Experimentally, unstrained RbBr (rocksalt, Fm-3m) has a band gap of 7.4 eV. According to HISS, rubidium bromide (R3m, rhombohedral) (in the unit cell of RbCl) has a calculated band gap of 6.10 eV. At the PBEsol level, Ca2AuO2Cl (R-3m, rhombohedral) ((0001) in-plane biaxial strain of +1%) shows a calculated band gap of 2.80 eV. According to HISS, AgAl4 (R-3m) (-3.6% uniaxial strain along [1-100], other dimensions held) has a calculated band gap of 0.00 eV. At the HSE06@PBE level, GaAl3As2P2 (Pm, monoclinic) shows a calculated band gap of 2.11 eV. At the PBEsol level, Zr3InN2 (P63/mmc, hexagonal) (under 12 GPa pressure) shows a calculated band gap of 0.00 eV. According to HSEsol, SrLa2Se2F4 (I4/mmm) (on the lattice of SrLa2S2F4) has a calculated band gap of 1.96 eV. According to v2-sregTM, RuNiAl2 (P4/mmm, tetragonal) ((100) in-plane biaxial strain of +3%, no out-of-plane cell relaxation) has a calculated band gap of 0.00 eV. At the rev-vdW-DF2 level, LuScH2Br4 (P-62m, hexagonal) shows a calculated band gap of 2.73 eV. According to HSE06, MgLaYAl (P4/nmm, tetragonal) has a calculated band gap of 0.00 eV. According to mBEEF, U2RuGa8 (P4/mmm, tetragonal) (+1.6% uniaxial deformation along [001]) (remark: not the ground state) has a calculated band gap of 0.00 eV. According to DSH, C2N2S (Cmce, orthorhombic) has a calculated band gap of 7.59 eV. According to optPBE-vdW, Ta2AuNiCu2In2 (P-4m2, tetragonal) has a calculated band gap of 0.00 eV. According to rev-vdW-DF2, C6Cl6 (P21/c) (remark: doubtful: the pseudopotential, basis or grid may have caused an error) has a calculated band gap of 3.48 eV. According to GAM, Zr2TiCo3Cu6 (Fmmm, orthorhombic) ((001) in-plane biaxial strain of -1.6%) has a calculated band gap of 0.00 eV. Measurements on unstrained HfO2 (phase not stated) find a band gap of 5.9 eV. According to AK13, OI-hafnium oxide (+2% uniaxial deformation along [100]) has a calculated band gap of 5.13 eV. At the GW (G0W0@r²SCAN) level, Ga2TeS (R3m, rhombohedral) (-1% uniaxial deformation along [1-100]) shows a calculated band gap of 1.70 eV.